Simulation summary

| Compound | Space group | System | Theory | Result |
|---|---|---|---|---|
| Al3N2As | P63mc | - | DFT (PBEsol) | min. optical phonon freq. at Γ (imag. as negative) 40.72 cm⁻¹ |
| MgCd5Se2Te4 | P3m1 | - | DFT (r2SCAN) | lattice parameter along the a axis 4.528 Å; c 22.18 Å; mass per unit volume 5.292 g/cm³; avg. NN distance rNN 2.747 Å |
| Ga4Al2PSb5 | P3m1 | - | DFT (PBEsol) | formation energy -0.12 eV atom⁻¹ |
| Ca2Cu2In | Immm | - | DFT (PBEsol) | volume per atom 21.6 Å^3/atom |
| BeZnS2 | P-4m2 | at 1.5 GPa | PBEsol+D3(BJ) | volume per atom 15.9 Å^3/atom |
| LiGeP | R3m | - | DFT (r2SCAN) | hole effective mass (harmonic mean over directions) 0.458 m_0 |
| FeCu2Sn4 | I4/mmm | - | DFT (PBEsol) | min. optical phonon freq. at Γ (imag. as negative) -60.15 cm⁻¹ |
| CaAl2La | Fm-3m | - | hybrid DFT (HSE06) | min. optical phonon freq. at Γ (imag. as negative) 159.2 cm⁻¹ |
| TaPt8 | I4/mmm | +0.8% uniaxial strain along [100] | PET-OMat-S (machine-learned potential) | ΔE vs. the undeformed cell 0.659 meV per atom; uniaxial stress σ (positive in tension) 1.647 GPa |
| K2TlAsCl6 | R3 | - | DFT (PBEsol) | static k value 22.6 |
| NiCuSn4 | P4/mmm | +3.6% shear strain between [110] and [001] | AM05 | DOS within ~0.2 eV of EF 0.371 states/eV per atom; shear stress 0.962 GPa |
| CoNiB2 | Amm2 | - | MACE-MPA-0 (machine-learned potential) | Voigt–Reuss–Hill shear modulus 113.0 GPa; VRH Young's modulus 295.1 GPa; polycrystalline Poisson's ratio ν (Hill average) 0.306; polycrystalline longitudinal elastic wave velocity vl 7.424 km s⁻¹; S-wave velocity of the polycrystalline material 3.925 km s⁻¹; θD from the mean sound velocity 656.4 K |
| NaLiSrSiO4 | I-4 | - | hybrid DFT (HSE06) | calculated energy gap 6.36 eV |
| Li2CdSiSe2STe | Cm | +0.8% biaxial strain in the (001) plane | DFT (r2SCAN) | volume per atom 24.6 Å^3/atom |
| ZnGePAs | R3m | - | N12 | formation energy -0.14 eV atom⁻¹ |
| BaSr3Pd4Ag2 | C2 | - | DFT (PBEsol) | formation energy -0.49 eV atom⁻¹ |